ωB97M-V/SMD//B3LYP-D4 predicts that the InCl2(H2O)-OIn(OH)2(H2O) cluster model of In2O3 at the second transition state of In–O cleavage by F⁻(aq) (3 further explicit waters, etchant at 1 mol/L, a path on which the metal first binds the new group; at this point: In-O breaks) has an In–O(leaving group) Wiberg bond index of 0.06, a central In atomic charge (IAO) of 1.34 e and a partial charge on the leaving oxygen from intrinsic atomic orbital analysis of -0.99 e.
ωB97M-V/SMD//B3LYP-D4 predicts that the first transition state in the aqueous cleavage of the In-O bond of In(OH)2(H2O)-OZn(OH)(H2O)2 (a cluster model of an oxide of In, Ga, Zn or Sn, such as IGZO or ITO) by HF with H3O⁺ (3 further explicit waters, etchant at 1 mol/L, its parts already together, a path on which the metal first binds the new group; at this point: In-F forms) has an In–O(leaving group) Wiberg bond index of 0.46.